Computed values

[PBEsol] ZnPdAgSi2 (#5) (remark: doubtful): energy of mixing from Pd2ZnSi2 and Ag2ZnSi2 in the C2/m structure = 0.150 meV/atom